DFT results

With ωB97X-D3(BJ), we obtain for the reactant complex of the gas-phase abstraction Ta((CH3)3CN)(N(CH3)2)3 + OH → Ta((CH3)3CN)(CH3NCH2)(N(CH3)2)2 + H2O (doublet) an entropy at 298 K and 1 bar relative to the separated reactants of -125.0 J/(mol K), a Ta-O distance (additional bond between the two reactants) of 2.00 Å, a Ta-O Mayer bond order (additional bond between the two reactants) of 1.01, a total Hirshfeld charge on the first reactant's atoms of 0.23 e and a net spin population on the first reactant's atoms of 1.00.